Simulation summary

1. Al4GaInN6 [Cm]: PBE+D3 (remark: doubtful) hole effective mass (harmonic mean over directions) 1.287 m0
2. Cd4MgSSe4 [Imm2]: PBE+D4 hole effective mass (harmonic mean over directions) 0.256 m0
3. TiSiO4 [Pmc21]: DFT (LDA) (remark: doubtful) hole effective mass (harmonic mean over directions) 1.638 m0
4. Sc2TaNbO8 [P1]: DFT (LDA) (remark: doubtful) hole effective mass (harmonic mean over directions) 3.734 m0
5. BiSbSe2Te [R3m]: WC (remark: doubtful: the gap is so narrow that the bands may be inverted) hole effective mass (harmonic mean over directions) 0.121 m0
6. CaBa2F6 [P-3m1]: WC (remark: doubtful) hole effective mass (harmonic mean over directions) 4.956 m0
7. ordered W0.75Mo0.25O2 [Imm2]: DFT (LDA) hole effective mass (harmonic mean over directions) 0.456 m0
8. ordered MoSe0.5Te1.5 [Pmm2]: rev-vdW-DF2 hole effective mass (harmonic mean over directions) 1.513 m0
9. Zn6Be4Se3STe6 [Pm]: revPBE hole effective mass (harmonic mean over directions) 0.290 m0
10. Hg2GeO4 [Fddd], ultrathin sheet, number of layers: 1: PBE+D3 hole effective mass (harmonic mean over directions) 6.127 m0
11. GeSn2SiO8 [P2/m]: DFT-r2SCAN hole effective mass (harmonic mean over directions) 1.412 m0, isotropic shear modulus μ (Hill approximation) 127.6 GPa, Young's modulus (Voigt–Reuss–Hill average) 325.9 GPa, frequency of the highest optical mode at Γ in the computed cell 865.4 1/cm, energy of mixing ΔE_mix (reference states: GeSi3O8 and GeSn3O8, both in space group P2/m) 70.22 meV atom⁻¹
12. 1T-HfS2 [P-3m1], sheet, 3 layers: rVV10 hole effective mass (harmonic mean over directions) 0.314 m0
13. TiZrHf2S8 [P2/m], ultrathin sheet, number of layers: 1: PBE+D3(BJ) hole effective mass (harmonic mean over directions) 0.225 m0
14. SnZnBr6 [R3]: PBE+D3 (remark: doubtful) hole effective mass (harmonic mean over directions) 1.239 m0
15. LaScTaNbO8 [Cm]: DFT-r2SCAN hole effective mass (harmonic mean over directions) 3.930 m0
16. AlAgRbKF6 [F-43m]: r2SCAN+D3(BJ) (remark: doubtful) hole effective mass (harmonic mean over directions) 6.047 m0
17. In3Ga5Se8 [Cm]: PBE+D3(BJ) hole effective mass (harmonic mean over directions) 0.167 m0
18. AlInScN3 [P3m1]: rev-vdW-DF2 (remark: doubtful) hole effective mass (harmonic mean over directions) 0.715 m0
19. Sr3AsBr3 [Pm-3m]: LAK hole effective mass (harmonic mean over directions) 0.446 m0
20. Cs3LaLu2S6 [C2/m]: PBE+D3(BJ) hole effective mass (harmonic mean over directions) 0.560 m0
21. Y3TlZnAsP3 [R3m]: rev-vdW-DF2 hole effective mass (harmonic mean over directions) 0.824 m0
22. Ti4CoIr3Sb4 [P-43m]: DFT-PBEsol hole effective mass (harmonic mean over directions) 0.620 m0, energy of mixing ΔE_mix (reference states: TiCoSb and TiIrSb, both in space group F-43m) 12.29 meV atom⁻¹
23. WSeTe [P-3m1]: GLLB-SC hole effective mass (harmonic mean over directions) 1.131 m0
24. ordered GaSe0.5S0.5 [P3m1], ultrathin sheet, 2-layer: PBE+D3 hole effective mass (harmonic mean over directions) 3.425 m0